| Compound | Space group | Functional | Minimum Pd–H interatomic distance [Å] | Minimum Pd–Hg interatomic distance [Å] | Minimum Cs–H interatomic distance [Å] |
|---|---|---|---|---|---|
| Cs2PdHg2H4 | I4/mmm | r2SCAN | 1.66 | 2.78 | 3.43 |